With optB88-vdW//rev-vdW-DF2, we obtain for the reaction Ta((CH3)3CN)* → Ta* + (CH3)3CN* on N-terminated ε-TaN(10-11) (remark: this method puts whole depositions too far uphill) a reaction energy (each species adsorbed separately) of 0.26 eV.

Calculations on the surface reaction Al(N(CH₃)₂)3(ads) + TiBr₄(ads) → Al(N(CH₃)₂)3Br(ads) + TiBr₃(ads) on Al-terminated γ-TiAl(110) with rev-vdW-DF2 (remark: this method puts whole depositions too far uphill) yield a reaction energy (each species adsorbed separately) of 0.27 eV.

With optB88-vdW//rev-vdW-DF2, we obtain for CH₂C(O)CHC(C)O* → CHC(O)CHC(C)O* + H* on Mo(111) (remark: not checked against measurements) a reaction energy (each species adsorbed separately) of 0.12 eV.

With rev-vdW-DF2, we obtain for the reaction CH3NCH2* → CH2NCH2* + H* on Cu(111) (remark: not checked against measurements) a reaction energy (each species adsorbed separately) of 0.58 eV.

With r2SCAN+rVV10//rev-vdW-DF2, we obtain for the splitting of surface-bound Mo(NH₃)(CO)₂ into surface-bound Mo(NH₂)(CO)₂ and one hydrogen adatom on the (001) face of beta-Mo₂N terminated by molybdenum and nitrogen (remark: this method puts whole depositions too far uphill; the surface itself rearranges) a reaction energy (each species adsorbed separately) of -0.44 eV.

With optB88-vdW//r2SCAN+rVV10, we obtain for the reaction [C4H9S]* + MoCl5 → Cl* + [C4H9S]MoCl4* at a full inhibitor layer of butanethiol (bound by BuSH → C4H9S* + ½ H2; 5.6 per nm²) on bare (100) face of TiN (1.78 nm² periodic slab model) (remark: not checked against measurements; in the adsorbed product the ligand only bridges to the surface; other bonds change too; the reference layer relaxed to a lower form) a reaction energy (from the separated reactants to the adsorbed products) of 0.47 eV.

With RPBE//rev-vdW-DF2, we obtain for H₂* → 2 H* on Cp-precovered Ru(0001) (1.3 Cp/nm²) (periodic surface cell of 1.59 square nanometres) (remark: not checked against measurements) a reaction energy (each species adsorbed separately) of -0.71 eV.

With rev-vdW-DF2//r2SCAN+rVV10, we obtain for the reaction MoO2Br* + H2 → MoHO2* + HBr on amorphous Si3N4 with 4.3 NH2 and 4.3 NH per nm², carrying the product of N-H* + MoO2Br2 → N-MoO2Br* + HBr (1.16 nm² cell) (remark: not checked against measurements; its edge-sharing tetrahedra may be unusually reactive; one patch of a glass that a learned potential made; the adsorbed by-product has given its proton to another atom; the precursor's own reaction is doubtful; the slab has a lower form) a reaction energy (from the separated reactants to the adsorbed products) of 0.57 eV and a desorption energy of the gaseous product of 0.79 eV.

With HSE06-D3(BJ)//r2SCAN+rVV10, we obtain for the reaction O-H* + HfCp(NMe2)3 → O-Hf(C5H5)(NMe2)2* + HNMe2 (HfCp(NMe2)3 = (cyclopentadienyl)tris(dimethylamido)hafnium) at a full inhibitor layer of methanesulfonic acid (bound by MeSO3H + OH* → CH3SO3* + H2O; 4.2 per nm²), less one molecule per cell, on a-HfO₂ (6.7 OH/nm²) (1.19 nm² periodic slab model) (remark: not checked against measurements; a spectator ligand has slipped on or left its metal; one patch of a glass that a learned potential made; the reference layer relaxed to a lower form) a reaction energy (from the separated reactants to the adsorbed products) of 0.55 eV.

Calculations on the reaction CH3OH* → CH3O* + H* on Si-terminated hexagonal MoSi2(10-11) with optB88-vdW//rev-vdW-DF2 (remark: not checked against measurements) yield a reaction energy (each species adsorbed separately) of -1.25 eV.

Calculations on the reaction SiHF* → SiF* + H* on Ru/Si-terminated CsCl-type RuSi(110) with RPBE//rev-vdW-DF2 (remark: not checked against measurements) yield a reaction energy (each species adsorbed separately) of 0.06 eV.

With r2SCAN+rVV10//rev-vdW-DF2, we obtain for SiF₄* → SiF₃* + F* on W(110) (remark: not checked against measurements) a reaction energy (each species adsorbed separately) of -1.00 eV.

With r2SCAN+rVV10//rev-vdW-DF2, we obtain for CH₃CH₂CH₃* → CH₃CH₂CH₂* + H* on the Al-terminated θ-CuAl₂(001) surface (remark: not checked against measurements) a reaction energy (each species adsorbed separately) of 0.36 eV.

Calculations on the dissociation of adsorbed AlCl into adsorbed Al and adsorbed Cl on Al/Rh-terminated RhAl(110) with rev-vdW-DF2 (remark: this method puts whole depositions too far uphill) yield a reaction energy (each species adsorbed separately) of 0.78 eV.

Calculations on the reaction O-H* + Si2Cl6 → O-Si(SiCl3)Cl2* + HCl (first ligand exchange; SiCl3 = trichlorosilyl) on hydroxylated bixbyite In₂O₃(111) surface with a bridging OH density of 3.4 nm⁻² (1.78 nm² simulation cell) with ωB97M-V//r2SCAN+rVV10 (remark: not checked against measurements; other bonds change too) yield a reaction energy (from the separated reactants to the separated products) of -1.23 eV.

With r2SCAN+rVV10//rev-vdW-DF2, we obtain for the reaction TiF4* + H* → TiF3* + HF* on Si-terminated C54-TiSi2(111) (remark: this method puts whole depositions too far uphill) a reaction energy (each species adsorbed separately) of 1.05 eV.

With ωB97M-V//r2SCAN+rVV10, we obtain for the ligand transfer O* + SO2Cl2 → O-SO2Cl* + Cl*, which hands Cl to a top Mg atom (originally bonded to 5 O) on MgO (100) surface, no adsorbates (in-plane supercell area: 1.41 nm2) (remark: not checked against measurements; the ligand ends on another atom) a reaction energy (from the separated reactants to the product) of -1.75 eV.

With RPBE//rev-vdW-DF2, we obtain for the elementary step cyclo[CH₂CH₂CHCHCH]* → CpH* + H* over Rh(111) (remark: not checked against measurements) a reaction energy (each species adsorbed separately) of -0.24 eV.

With HSE06-D3(BJ)//r2SCAN+rVV10, we obtain for the etch step *Zn + *SH + HBr(g) → *Zn-Br + H2S(g) (HBr turning SH into H2S) on zinc-blende ZnS(110), with one H2S for each top Zn, a third of them split into SH and H (1.22 nm² cell) (remark: not checked against measurements; the product is barely a minimum; the reference surface relaxed to a lower form) a reaction energy (from the separated reactants to the adsorbed products, before desorption) of -0.14 eV.

Calculations on the reaction Mo(cht)(CO)2* + H2 → Mo(cht)(CO)(H2)* + CO on amorphous Al2O3 with 7.2 OH per nm², carrying the product of Mo(cht)(CO)3 → Mo(cht)(CO)2* + CO (1.11 nm² cell) with ωB97M-V//r2SCAN+rVV10 (remark: not checked against measurements; one patch of a glass that a learned potential made; the slab has a lower form) yield a reaction energy (from the separated reactants to the adsorbed products) of 0.65 eV, a reaction energy (from the separated reactants to the separated products) of 0.90 eV and a desorption energy of the gaseous product of 0.26 eV.

Calculations on the reaction cyclo[CCHCHCHCHCH]* → CHCHCHCHCHC* on Ni(111) with r2SCAN+rVV10//rev-vdW-DF2 (remark: not checked against measurements) yield a reaction energy (each species adsorbed separately) of 0.04 eV.

With rev-vdW-DF2//r2SCAN+rVV10, we obtain for the reaction AsH3(g) → AsH2* + H* (dissociative adsorption) at the two atoms of one dimer (bare Si and bare Si) on clean Si(001)-2×1, with one Sn atom in the nearest like top site that isn't bonded to the site (2.36 nm² cell) (remark: not checked against measurements) a reaction energy (from the separated reactants to the product) of -2.23 eV.

Calculations on the reaction CH2C* → CH2* + C* on Al/Co-terminated CoAl(110) with rev-vdW-DF2 (remark: not checked against measurements) yield a reaction energy (each species adsorbed separately) of 0.72 eV.

With rev-vdW-DF2, we obtain for CH₂CHCCH* → CH₂CHCC* + H* on Al/Ir-terminated IrAl(110) (remark: not checked against measurements) a reaction energy (each species adsorbed separately) of 0.57 eV.

Calculations on the reaction SiHCl* → SiCl* + H* (decomposition of an adsorbed fragment; the group's H moves to a surface Si atom that is bonded to its site) bridging neighbouring atoms of two dimers in one row (Si and Si) on otherwise clean Si(001)-2×1 (2.36 nm² cell) with RPBE//r2SCAN+rVV10 (remark: not checked against measurements; a state with two lone dangling bonds may have a lower, spin-polarized form; its electronic state is in doubt) yield a reaction energy of -0.20 eV.

With r2SCAN+rVV10//rev-vdW-DF2, we obtain for the surface reaction H₂* + Cl* → HCl* + H* on the Al-terminated Al₃Ti(110) surface (remark: not checked against measurements) a reaction energy (each species adsorbed separately) of 1.09 eV.

With rev-vdW-DF2//r2SCAN+rVV10, we obtain for the etch step *IrF2 + *F → IrF3(g) (the Ir is an adatom, and takes F from the terrace) on (111) surface of iridium carrying 1.0 F per nm² on the terrace (in-plane supercell area: 1.02 nm2) (remark: not checked against measurements; a structure isn't fully relaxed; the open-shell product is less sure) a reaction energy (to the separated products) of 3.71 eV and a desorption energy of the gaseous product of 4.01 eV.

With r2SCAN+rVV10, we obtain for the etch step H(g) → H (on its neighbour Si), with the surface's Ge-Si parted (the first reaction of H• near the Ge-Si dimer bond of (*Si)2(*SiH)GeH) on Si₀.₅Ge₀.₅(100)-(2×1) with one H per dimer atom (initial Si site coordination: 1 H at 1.49 Å + 3 Ge at 2.38/2.39/2.44 Å, A_cell = 1.22 nm²) (remark: not checked against measurements; one random arrangement of the alloy) a reaction energy (from the separated reactants to the product) of -1.21 eV.

With RPBE//r2SCAN+rVV10, we obtain for the reaction RuCp2 → Ru(C5H5)* + C5H5* (RuCp2 = bis(cyclopentadienyl)ruthenium) on bare (110) face of NiAl (0.92 nm² periodic slab model) (remark: not checked against measurements; other bonds change too) a reaction energy (from the separated reactants to the adsorbed products, with the surface annealed) of 1.34 eV.

With HSE06-D3(BJ)//r2SCAN+rVV10, we obtain for the reaction Si (adatom) + Ga (top layer) → Si (top layer) + Ga (adatom) (an adatom's exchange into the top layer) on unpassivated clean GaN(101̄0) surface (1.32 nm² simulation cell) (remark: not checked against measurements) a reaction energy of -1.62 eV.

Calculations on the reaction Ta(CH3)3Cl* → Ta(CH3)2Cl* + CH3* on Al-terminated Al3Ta(110) with optB88-vdW//rev-vdW-DF2 (remark: this method puts whole depositions too far uphill) yield a reaction energy (each species adsorbed separately) of 0.14 eV.

With optB88-vdW//rev-vdW-DF2, we obtain for the reaction CHNH* → CH* + NH* on Si/Ti-terminated Ti5Si3(0001) (remark: not checked against measurements; the program warned about an electronic state) a reaction energy (each species adsorbed separately) of -1.17 eV.